crystal	space group	method	remark	B/G ratio	longitudinal acoustic velocity [km s⁻¹]	shear sound velocity [km s⁻¹]	v_m [km s⁻¹]	Θ_D [K]	minimum lattice thermal conductivity [W m⁻¹ K⁻¹]
Rh4Zn2InGa	P4/mmm	r2SCAN meta-GGA	metallic, and in good metals electrons carry most of the heat	2.23	5.39	2.85	3.19	393	1.1
tetragonal FeNi4S4	I-42m	r2SCAN meta-GGA	metallic, and in good metals electrons carry most of the heat	2.33	5.36	2.80	3.13	379	1.0
cubic AuCaSrSb	F-43m	r²SCAN+rVV10	-	1.90	3.46	1.93	2.15	210	0.44
orthorhombic Ir2SrSi2	Fddd	r2SCAN meta-GGA	metallic, and in good metals electrons carry most of the heat	2.19	4.82	2.57	2.87	319	0.77